## CsNpS2 in P63/mmc
r2SCAN+rVV10 shifted to the HSE06 gap results
computed absorption onset relative to the band gap: 0.04 eV
E_onset (direct absorption, α = 10/μm): 1.77 eV
direct contribution to the absorption coefficient at 589 nm: 23 per μm
photovoltaic efficiency limit of a 0.5 μm film from direct optical transitions: 31.5 %

## YVO3 in P63cm
r2SCAN+U shifted to the HSE06 gap results
computed absorption onset relative to the band gap: 0.04 eV
E_onset (direct absorption, α = 10/μm): 3.01 eV
direct contribution to the absorption coefficient at 589 nm: 0.00 per μm
photovoltaic efficiency limit of a 0.5 μm film from direct optical transitions: 14.7 %